LAK on r2SCAN geometries predicts that a Ga atom (neighbours O at 1.90, 1.90, 1.91, 1.99 and 2.09 Å; nearest metal Ga at 2.92 Å; 4.23 Å from the defect) at an O vacancy holding one H (charge 0; as H on metal; the missing O was bonded to 4 Ga; nearest metals Ga at 1.9 Å, Ga at 2.1 Å, Ga at 2.5 Å, Ga at 2.5 Å and Ga at 2.6 Å) in amorphous In-Ga-O with In:Ga = 1:5 (remark: a learned potential made the glass; it may ionize in a larger cell; this form is never the stable one in HSE06) has a net s spin on the atom (in its PAW sphere) of 0.010 electrons, a net p spin on the atom (in its PAW sphere) of 0.006 electrons and a net d spin on the atom (in its PAW sphere) of 0.001 electrons.
rev-vdW-DF2 predicts that Zn-precovered Rh(111) (15.9 Zn per nm²) with adsorbed RhF₆ (slab area 1.01 × 10⁻¹⁴ cm² per cell) (remark: it may split as it lands) has a net Bader charge on the adsorbate of -2.15 e, a work function change on adsorption of 2.08 eV and a highest harmonic wavenumber of the adsorbate of 605 cm-1.
r2SCAN+rVV10 predicts that perovskite BaTiO3 with 2 Nd for Ba and 1 Ba vacancy in 8 formula units (lowest arrangement found, stress-free, space group P4mm) (remark: not checked against measurements; 4f levels left out) has a calculated band gap of 2.38 eV.
LAK on r2SCAN geometries gives an O atom (neighbours Ga at 1.81 Å (which has 4 O), Zn at 1.99 Å (4 O), In at 2.17 Å (5 O); 2.47 Å from the defect) at an O vacancy (charge +2; the missing O was bonded to 2 In, 1 Ga and 1 Zn; nearest metals Zn at 2.3 Å, In at 2.5 Å, In at 2.7 Å, Ga at 2.9 Å and In at 3.1 Å) in a-InGaZnO (In:Ga:Zn = 3:1:1) (remark: such values missed their lab check; a learned potential made the glass) a quadrupole coupling C_Q of ¹⁷O of -3.87 MHz and a field-gradient asymmetry η of 0.69.
DD-RSH-CAM predicts that Ca_Al in AlAs₈Ga₇ in F-43m (ordered alloy) (remark: this charge state isn't settled) has a distance from the Ca atom to its nearest neighbour, As (charge +1) of 2.74 Å, a displacement of the Ca atom from the lattice site (charge +1) of 0.82 Å, a distance from the Ca atom to its nearest neighbour, As (charge 0) of 2.72 Å, a displacement of the Ca atom from the lattice site (charge 0) of 0.57 Å, a distance from the Ca atom to its nearest neighbour, As (charge -1) of 2.71 Å and a displacement of the Ca atom from the lattice site (charge -1) of 0.09 Å.
HISS predicts that Ir_Al in wurtzite AlN in P6₃mc (M_tot = 2 μ_B at q = -2, M_tot = 1 μ_B at q = -3, metastable state at q = -3) (remark: such values missed their lab check) has a relaxation energy (charge -2, from the geometry of charge -3) of 0.91 eV, a Huang Rhys factor (charge -2, from the geometry of charge -3) of 35, an effective phonon energy (charge -2, along the -2/-3 configuration coordinate) of 21 meV, a relaxation energy (charge -3, from the geometry of charge -2) of 0.82 eV, a Huang Rhys factor (charge -3, from the geometry of charge -2) of 29 and an effective phonon energy (charge -3, along the -2/-3 configuration coordinate) of 22 meV.
r2SCAN predicts that an In atom (bonded to 4 O at 2.04 to 2.11 Å) in amorphous In-Ga-O with In:Ga = 1:1 (defect-free, melt-quenched sample 7) (remark: such values missed their lab check, which had only other elements; a learned potential made the glass) has a quadrupole coupling C_Q of ¹¹⁵In of -322 MHz and a field-gradient asymmetry η of 0.46.
PBEsol on HSE06 geometries predicts that a vanadium substitutional on zirconium in monoclinic O₂Zr (charge 0, spin 1/2, about C1 symmetry, nucleus: V with 6 O at 1.76 to 2.35 Å, part of the defect and with the most spin) (remark: transition-metal guests' couplings missed their lab check; the orbital term is left out, and may be large) has an isotropic ⁵¹V hyperfine coupling a of -114 MHz and an axial ⁵¹V hyperfine coupling b (A∥ = a + 2b) of -99.0 MHz.
RPBE on r2SCAN geometries predicts that Mn migration by the vacancy mechanism in ZrC in Fm-3m (on C's site, paired with a vacancy of C) has a magnetic moment of Mn (at the transition state) of 2.05 μB.
ωB97M-V/C-PCM//B3LYP-D4 predicts that the Si–O bond-breaking reaction of SiF₃-OTi(OH)₃ (a molecular model of titanium silicate) with HF and H₃O⁺ acting together in water (explicit solvation by 3 extra waters, 1 molar etchant in preassociated form, associative channel) (remark: this method missed its lab check; the change with temperature is unreliable; the metal has fewer neighbors than in many solids, so may react far more easily than its film; the metal may hold too few waters; forms with a further bridge, which can be much lower, were left out) has a log10 of the Eyring rate per bond in s⁻¹ (80 °C, 1 mol/L of preassociated etchant) of 7.3.
RPBE//rev-vdW-DF2 gives the reaction COOH* → CO2* + H* on Si/Ti-terminated Ti5Si3(0001) (remark: the program warned about an electronic state) an activation barrier from the adsorbed reactant of 0.56 eV.
r2SCAN gives the Se_As–Si_As pair in ZB AsGa (charge 0, Cs symmetry, atom: the defect's Si, with 4 Ga as neighbours) an on-site force constant (stiffest axis, with all other atoms held) of 13.6 eV/Å², an on-site force constant (middle axis, with all other atoms held) of 13.4 eV/Å² and an on-site force constant (softest axis, with all other atoms held) of 12.2 eV/Å².